hexagonal Ba10O25V6 in P-6 by r2SCAN+rVV10 => magnetic moment 0.00 Bohr magnetons per atom
rhombohedral Ag3LiO12Ta4 in R3c by DFT (r2SCAN) => magnetic moment 0.00 Bohr magnetons per atom
cubic ordered W0.25Mo0.75 in Fm-3m by DFT (r2SCAN) => magnetic moment 0.00 Bohr magnetons per atom
cubic AlBaLaO6Ti in F-43m by DFT (r2SCAN) => magnetic moment 0.00 Bohr magnetons per atom
triclinic O5SSn in P-1 by hybrid DFT (HSE06) => magnetic moment 0.00 Bohr magnetons per atom
tetragonal RhSr in I41/amd by DFT (r2SCAN) (remark: the magnetic order is undecided) => magnetic moment 0.12 Bohr magnetons per atom
tetragonal Na3Se4V in P-421c by r2SCAN+rVV10 => magnetic moment 0.00 Bohr magnetons per atom
Sr4Mg2WTeO12 in R-3 by r2SCAN+rVV10 => magnetic moment 0.00 Bohr magnetons per atom
tetragonal Co6Ni5Te2 in P4mm by DFT (r2SCAN) (remark: the magnetic order is undecided) => magnetic moment 1.04 Bohr magnetons per atom
trigonal BeCa7Sb16Zn16 in P3m1 by HSEsol => magnetic moment 0.00 Bohr magnetons per atom
rhombohedral C4Ga2Sb3Ti8 in R3m by DFT (r2SCAN) (remark: the magnetic order is undecided) => magnetic moment 0.04 Bohr magnetons per atom
NaBa2La5Zn18Si6 in P4/mmm by r2SCAN+rVV10 => magnetic moment 0.00 Bohr magnetons per atom
Ag3V4O12 in C2/m by DFT (r2SCAN) (remark: the magnetic order is undecided) => magnetic moment 0.00 Bohr magnetons per atom
orthorhombic S3ScU in Cmcm by DFT (r2SCAN) => magnetic moment 0.00 Bohr magnetons per atom
hexagonal AuN4PdRe2 in P-6m2 by DFT (r2SCAN) => magnetic moment 0.00 Bohr magnetons per atom
CsSi2P3 in P-4m2 by r2SCAN+rVV10 => magnetic moment 0.00 Bohr magnetons per atom